Calculated properties

Crystal  Space group  Functional  Remark  ΔH$_{f}$ [eV per atom]
Na$_{3}$CaLuSe$_{4}$  P$\bar{4}$3m  SevenNet-l3i5 (machine-learned potential)  -  -1.25
HfZr$_{3}$Nb$_{2}$N$_{6}$  P3m1  GGA-PBE  doubtful: it includes the strain energy of another functional's geometry  -1.58
CdZnGa$_{4}$O$_{8}$  F$\bar{4}$3m  DFT-LDA  doubtful: it includes the strain energy of another functional's geometry  -1.95
NbW$_{2}$MoS$_{8}$  Pmm2  PBE+D3(BJ)  -  -1.02
NaLiNb$_{2}$O$_{6}$  R3  vdW-DF  doubtful: it includes the strain energy of another functional's geometry  -2.74
In$_{2}$PSb  R$\bar{3}$m  MACE-MPA-0 (machine-learned potential)  -  0.02
Ge2Sb2O5  P-3m1  GGA-PBEsol  doubtful: it includes the strain energy of another functional's geometry  -0.78
Ge$_{2}$ZrTiO$_{6}$  Amm2  SCAN  doubtful: it includes the strain energy of another functional's geometry  -2.49
YCN  C2/m  r²SCAN+SOC  doubtful: it includes the strain energy of another functional's geometry  -0.76
CsTe$_{2}$O$_{6}$  R$\bar{3}$m  r²SCAN+D4  -  -1.33
GeBiGaS$_{4}$  I$\bar{4}$m2  PET-OMat-S (machine-learned potential)  -  -0.20
Cd$_{6}$S$_{5}$Se  P3m1  PET-MAD-S 1.6 (machine-learned potential)  -  -0.82